{"compound": "hexagonal CaRh3SiGe", "space_group": "P-6m2", "method": "PET-MAD-S 1.6 (machine-learned potential)", "remark": "without LO-TO splitting", "top zone-centre optical mode [cm⁻¹]": 388}
{"compound": "tetragonal Pd2PtAg", "space_group": "P4/mmm", "method": "N12", "θ_D from elastic constants [K]": 266.9}
{"compound": "cubic ScHfW4", "space_group": "F-43m", "method": "DFT (PBEsol)", "remark": "without LO-TO splitting", "top zone-centre optical mode [cm⁻¹]": 266}
{"compound": "Mg2C3", "space_group": "C2/m", "method": "r2SCAN+SOC", "calculated bandgap energy [eV]": 1.87}
{"compound": "monoclinic Cs2BaSn2Te4", "space_group": "C2/m", "method": "HSE06 hybrid DFT", "unit cell dimension a [Å]": 19.72, "b-axis length [Å]": 4.573, "length of lattice vector c [Å]": 9.783, "calculated density [g/cc]": 4.898, "mean nearest-neighbour (NN) spacing [Å]": 3.185, "conventional-cell β [degrees]": 117.8}
{"compound": "rhombohedral PbB2SnO6", "space_group": "R-3", "system": "+2% uniaxial strain along [0001]", "method": "PET-OMAD-S (machine-learned potential)", "average volume per atom [Å³ per atom]": 12.2}
{"compound": "cubic Rb2Pt", "space_group": "Fm-3m", "method": "r2SCAN meta-GGA", "average volume per atom [Å³ per atom]": 40.6}
{"compound": "monoclinic CaGaAlSe2S2", "space_group": "P21", "method": "PET-OMat-S (machine-learned potential)", "average volume per atom [Å³ per atom]": 25.1}